Compound & Space group & Case & Theory & Remark & Highest zone-center phonon [cm-1] \\
\hline
lithium niobite (LiNbO2) & - & biaxially strained by +1% in the (10-10) plane & SOGGA & without LO-TO splitting & 700 \\
NbTaWMo & Pmmm & - & PBEsol & without LO-TO splitting & 254 \\
Ge3S4Te2 & No. 164 & in the Hf3S4Te2 lattice & rVV10 & without LO-TO splitting & 292 \\
MgSrF2 & R-3m & - & HSE06 & without LO-TO splitting & 300 \\